Simulation summary

Task: estimate the r²SCAN result for Ni8Si8HTe8 (R3m).
Answer: D_calc 5.72 g/cm3, atomisation energy per atom 3.92 eV atom⁻¹ and density of states at the Fermi energy 0.446 per eV per atom

Task: estimate the r²SCAN+rVV10 result for Sr₂CdS₃ (P2/m).
Answer: mean atomic volume 26.6 A^3/atom

Task: estimate the r²SCAN result for Ti₃ZnGa₈ (P4/mmm).
Answer: mean atomic volume 15.2 A^3/atom

Task: estimate the GGA-PBEsol result for ZrMo₃N₆ (P6₃/mcm).
Answer: elastic shear modulus 149 GPa and Young's modulus E 383 GPa